PBEsol gives P_{C} (site 3 of 3) in NbHf4C5 (R-3m) (1 in every 20 substituted) an average DOS within approximately ±0.4 eV of the Fermi level of 0.225 states/eV per atom.